First-principles data

PET-MAD-S 1.6 (machine-learned potential) run on monoclinic Y3Cu2Zn4(001) surface [C2/m], 15.1 Å thin film finished: surface energy = 1.04 J/m2
PET-MAD-S 1.6 (machine-learned potential) run on orthorhombic Y3MoC3 [Cmcm] finished: shear modulus (Hill average) = 50.71 GPa, Young's modulus (Hill average) = 130.4 GPa, Poisson's ratio (Hill average) = 0.285
DFT-LDA run on Chevrel phase CaMo6S8, point defect Se_S (next to 1 Ca and 3 Mo), sublattice concentration 1/16 finished: density of states within about 0.4 eV of the Fermi level = 0.531 states/eV per atom
PBEsol+DMFT run on orthorhombic CaNi3PdGa6 [Amm2] finished: largest lasting moment of a d shell in the paramagnet = 0.064 μB, largest instantaneous moment of a d shell = 0.974 μB, mass enhancement of the quasiparticles = 1.135
r2SCAN meta-GGA run on rhombohedral Hf2ZrVN4 [R3m], point defect Sc_Hf (site 2 of 2), sublattice concentration 1/8 (remark: doubtful: the cells may be in different spin or electronic states, so their differences needn't come from the stated change) finished: net spin moment of the cell = 5.1 μB
r2SCAN meta-GGA run on monoclinic MgIn2(001) surface [C2/c], 13.7 Å thin film finished: calculated band gap = 0.00 eV
r2SCAN+D3(BJ) run on rhombohedral Bi2Te3 [R3m], nanosheet, thickness of 3 layers (remark: doubtful) finished: ionization potential = 5.23 eV [lab value: Bi2Te3 (R-3m): ionisation energy = 5.3 eV (photoemission threshold)]
optPBE-vdW run on tetragonal CaCo2As2(100) surface [P4/nmm], 4.0 Å thin film finished: density of states within about 0.2 eV of the Fermi level = 0.931 states/eV per atom, spin polarisation near the Fermi level = -31.41 %, largest spin moment on one atom = 1.041 μB
OFR2 run on L12 MgPt3 finished: calculated band gap = 0.00 eV
PET-OMAD-S (machine-learned potential) run on monoclinic Ag2CdGeSe3Te [Cm] finished: volume = 27.0 Å³/atom
HSE06 hybrid DFT run on trigonal Ca2Zn6Si3 [P31m], neutral point defect Si_Zn (4-fold site), 33-atom supercell finished: density of states within about 0.4 eV of the Fermi level = 0.154 states/eV per atom
r2SCAN+rVV10 run on trigonal AgGaP2Se6 [P-31c] finished: calculated widest gap near the Fermi level = 0.781 eV, calculated gap between filled and empty levels = 0.781 eV [lab value: AgGaP2Se6 (α, orthorhombic, Pbca): band gap = 2.6 eV]
SCAN run on hexagonal Ba2SrCl6 [P-62m] finished: formation energy = -2.92 eV/atom
HSEsol run on hexagonal CaC6 [P6_3/mmc] finished: density of states within about 0.4 eV of the Fermi level = 0.177 states/eV per atom, shear modulus (Hill average) = 108.3 GPa, Young's modulus (Hill average) = 268.0 GPa, elastic constant C11 = 783.4 GPa, elastic constant C12 = 102.9 GPa, elastic constant C13 = 39.21 GPa
r2SCAN meta-GGA run on Ni3Ti-type TiPt3, point defect Ca_Pt (site 2 of 2), sublattice concentration 1/24 finished: density of states within about 0.4 eV of the Fermi level = 0.540 states/eV per atom
HSE06 hybrid DFT run on monoclinic Cs3Rb2I5(100) surface [C2/m], 7.6 Å thin film finished: surface energy = 0.21 J/m2
OFR2 run on orthorhombic Mo4AgCuAl10 [Pmmm], neutral point defect O_i, 32-atom supercell finished: density of states within about 0.4 eV of the Fermi level = 0.202 states/eV per atom
DFT (PBEsol) run on orthorhombic ScFe2CP [Cmcm], point defect Mn_Sc, sublattice concentration 1/6 finished: density of states within about 0.4 eV of the Fermi level = 0.643 states/eV per atom, spin polarisation near the Fermi level = -1.70 %, net spin moment of the cell = 3.817 μB, largest spin moment on one atom = 3.180 μB
vdW-DF-cx run on Ta5S8, point defect Mo_Ta (site 1 of 3) in a sheet, sublattice concentration 1/10 finished: work function = 5.93 eV
r2SCAN+rVV10 run on orthorhombic SrZrCu10 [Pmmm] finished: density of states within about 0.4 eV of the Fermi level = 0.520 states/eV per atom
HISS run on LaPbSbO6 [P312], (11-20) surface, 8.2 Å film finished: calculated smallest direct gap = 3.814 eV
DFT (PBEsol) run on monoclinic Al2Ge2O7 [P2_1/m], point defect Si_Ge (site 1 of 2), sublattice concentration 1/8 finished: substitution energy = -3.14 eV
PBEsol+DMFT run on tetragonal Mn4Al3GaGe4 [I4mm] finished: largest lasting moment of a d shell in the paramagnet = 2.138 μB, largest instantaneous moment of a d shell = 2.703 μB
HSE03 run on hexagonal C40 TiSi2(0001) surface, 8.7 Å thin film finished: work function = 3.85 eV [lab value: TiSi2 (Fddd): work function = 3.95 eV]
DFT-LDA run on tetragonal CuInSiTe4 [I-4], point defect Zn_Cu, sublattice concentration 1/5 (remark: doubtful: it includes the strain energy of another functional's geometry) finished: substitution energy = 0.18 eV
DFT-LDA run on cubic Ni6In2C(111) surface [Fm-3m], 13.0 Å thin film finished: density of states within about 0.2 eV of the Fermi level = 0.595 states/eV per atom
HSE06 hybrid DFT run on tetragonal Ti3VC2N2 [P4/mmm], point defect Nb_V, sublattice concentration 1/4 finished: density of states within about 0.4 eV of the Fermi level = 0.316 states/eV per atom
PBEsol+DMFT run on tetragonal Nb8Co(100) surface [I4/mmm], 9.6 Å thin film finished: largest lasting moment of a d shell in the paramagnet = 0.576 μB, largest instantaneous moment of a d shell = 1.810 μB, mass enhancement of the quasiparticles = 1.312
r2SCAN meta-GGA run on tetragonal LaPtGe3(100) surface [I4mm], 9.0 Å thin film finished: mean distance to the nearest neighbour = 2.606 Å, distance between the film's outermost nuclei = 7.095 Å, shortest distance between two atoms = 2.391 Å
DFT-LDA run on tetragonal AgZnAsO4 [I-4] finished: electron effective mass = 0.33 m_e
r2SCAN meta-GGA run on tetragonal LiInMn4Rh6 [I4/mmm] finished: magnetic moment = 1.37 μB/atom
HSE06 hybrid DFT run on orthorhombic Cs2MnSnTe4(001) surface [Fddd], 19.0 Å thin film finished: electron affinity = 3.24 eV